First-principles data

We ran PBEsol on anti-CdCl2-type Cs2O ((0001)-plane biaxial strain: -1.5%) and found that its lowest zone-centre optic mode frequency (negative when imaginary) is 50.83 cm-1, its average electronic part of the relative permittivity is 4.736 and its isotropically averaged refractive index n(λ → ∞) is 2.176.

We ran SevenNet-0 (machine-learned potential) on Cr2Ru3Ga in P4/mmm and found that its lowest zone-centre optic mode frequency (negative when imaginary) is 71.90 cm-1.

We ran PET-OMat-S (machine-learned potential) on Co2NiIn3 in P4/mmm and found that its lowest zone-centre optic mode frequency (negative when imaginary) is 82.29 cm-1.

We ran PET-OMAD-S (machine-learned potential) on InAlPSb in P-4m2 and found that its lowest zone-centre optic mode frequency (negative when imaginary) is 48.85 cm-1.

We ran MACE-MPA-0 (machine-learned potential) on CoPdSi in P4/nmm and found that its lowest zone-centre optic mode frequency (negative when imaginary) is 119.6 cm-1.

When Au3VS3Te in R3m is calculated with SevenNet-l3i5 (machine-learned potential), the lowest zone-centre optic mode frequency (negative when imaginary) is -28.04 cm-1.

When Pd5Si in Cmmm is calculated with PET-MAD-S 1.6 (machine-learned potential), the lowest zone-centre optic mode frequency (negative when imaginary) is -88.52 cm-1.

We ran PBEsol on Cs2NaVI6 in P-3m1 and found that its lowest zone-centre optic mode frequency (negative when imaginary) is 24.31 cm-1.

When Ni8Si in I4/mmm is calculated with MACE-MPA-0 (machine-learned potential), the lowest zone-centre optic mode frequency (negative when imaginary) is 147.5 cm-1.

When Sc6S2OSe6 in Imm2 is calculated with SevenNet-0 (machine-learned potential), the lowest zone-centre optic mode frequency (negative when imaginary) is 51.15 cm-1.

We ran PET-OMat-S (machine-learned potential) on Sc6Bi2SbS3 in C2/m and found that its lowest zone-centre optic mode frequency (negative when imaginary) is 65.37 cm-1.

When PtAg3Cu4 in Pmm2 is calculated with EAM (force field), the lowest zone-centre optic mode frequency (negative when imaginary) is 82.36 cm-1.